First-principles data

r²SCAN predicts that NaCoHfS3 (P21/m) has a magnon bandwidth of 90 meV.

r²SCAN gives Au$_{5}$K (No. 191) an electrons per atom (filled shells, K 3p) of 6.0, a band centre from the Fermi level (filled shells, K 3p) of -14.36 eV, an electrons per atom (filled shells, Au 5d) of 9.8 and a band centre from the Fermi level (filled shells, Au 5d) of -4.30 eV.

r2SCAN+rVV10 predicts that AsO$_{4}$Ta (No. 12) has a hole mass (at 7° from the normal to the ab plane) of 1.4 m_e, a hole mass (at 7° from a) of 1.9 m_e and a hole mass (along b) of 4.5 m_e.

r2SCAN+rVV10 gives Br$_{2}$S$_{2}$Ta (No. 2) an electron mass (at 10° from [110]) of 0.68 m_e, an electron mass (at 2° from [1−10]) of 2.8 m_e and an electron mass (at 9° from the normal to the ab plane) of 8.5 m_e.

r²SCAN predicts that Mg3ZnBi (P21/m) has a mean Bader charge (Mg) of 1.44 e, a mean Bader charge (Zn) of -1.87 e and a mean Bader charge (Bi) of -2.44 e.

r2SCAN+U predicts that TlCu2SnF8 (P-1) has a magnetisation of 0.061 T and a spin polarisation at Fermi level of -100 %.

r2SCAN+rVV10 gives Rb₂KTlCl₄ (P2/m, monoclinic) a mean Bader basin volume (Rb) of 28.4 Å³, a mean Bader basin volume (K) of 21.8 Å³, a mean Bader basin volume (Tl) of 33.0 Å³ and a mean Bader basin volume (Cl) of 37.9 Å³.

r²SCAN predicts that BiGaS$_{6}$Ti$_{2}$ (No. 11) has a volume of 21.6 Å³ per atom.

r2SCAN+rVV10 shifted to the HSE06 gap predicts that CdF$_{2}$·2H$_{2}$O (No. 12) has a refractive index at 589 nm (at 37° from c) of 1.47, a refractive index at 589 nm (along b) of 1.51 and a refractive index at 589 nm (at 49° from a) of 1.52.

r²SCAN predicts that BaCo$_{2}$N$_{4}$Sr$_{4}$ (No. 130) has a mean electron mass of 1.80 electron masses.

r²SCAN predicts that Al$_{2}$La$_{3}$Si$_{2}$ (No. 71) has a net moment of 0.00 μB per atom.

r2SCAN + SOC predicts that zinc triflate (ZnC$_{2}$S$_{2}$O$_{6}$F$_{6}$) (No. 148) has a valence spin splitting of 0.00 meV, a valence spin splitting coefficient α of 0.00 eV Å, a conduction spin splitting of 0.00 meV and a conduction spin splitting coefficient α of 0.00 eV Å.

r²SCAN gives BiCuIrO6 (Pc) a mean electron mass of 1.00 electron masses.

r2SCAN+rVV10 gives C$_{2}$H$_{4}$F$_{2}$O$_{6}$Pb$_{2}$S$_{2}$ (No. 15) a distance to the next valence band of 0.03 eV.

r²SCAN gives CaCu$_{9}$Mg$_{2}$ (No. 194) a width of hyperbolic range of 0.00 eV and a mean interband ε2 from 800 to 2500 nm of 49.

r2SCAN+rVV10 gives scandium(III) selenide (Sc$_{2}$Se$_{3}$) (No. 11) a mean Bader charge (Sc) of 1.79 e and a mean Bader charge (Se) of -1.19 e.

r²SCAN gives BaSr2Np3N8 (R3m) a hole mass (in the ab plane) of 28 m_e and a hole mass (along c) of 18 m_e.

r2SCAN+rVV10 predicts that SnH3SBr3 (Pmc21) has a distance to the next valence band of 1.50 eV.

r2SCAN+rVV10 predicts that IPdTe (No. 131) (remark: metallic, and in good metals electrons carry most of the heat) has an electronic thermal conductivity by Wiedemann Franz at 300 K (r2SCAN) of 11 W/(m K), a bulk over shear modulus of 1.79, a longitudinal sound speed of 2.85 km/s, a transverse sound speed of 1.61 km/s, a mean sound speed of 1.80 km/s, a Debye temperature of 173 K and a minimum lattice thermal conductivity of 0.36 W/(m K).

r2SCAN+U predicts that F$_{6}$NpTl$_{2}$ (No. 63) has a volume of 17.4 Å³ per atom.

r²SCAN gives F$_{4}$RaSr (No. 141) an electron mass (in the ab plane) of 0.48 m_e and an electron mass (along c) of 0.46 m_e.

r²SCAN predicts that GaNi$_{7}$Sb$_{2}$ (No. 139) has a unscreened plasma energy of free electrons of 3.88 eV, a least unscreened plasma energy over polarisations of 3.71 eV, a lowest plasmon of 17.03 eV, a plasmonic quality −ε1/ε2 at 633 nm of 0.67, a sunlight absorbed by an opaque piece of 34 % and a daylight through a 10 nm film of 28 %.

r²SCAN gives Ti3V2Mo3 (Immm) an interband ε2 (0.5 eV) of 130, an interband ε2 (0.75 eV) of 69, an interband ε2 (1 eV) of 43, an interband ε2 (1.25 eV) of 32, an interband ε2 (1.5 eV) of 30 and an interband ε2 (2 eV) of 27.

r²SCAN gives Al$_{7}$Ca$_{3}$Pt$_{4}$ (No. 12) a nearest neighbours (Pt–Al) of 2.51 Å and a nearest neighbours (Ca–Pt) of 2.95 Å.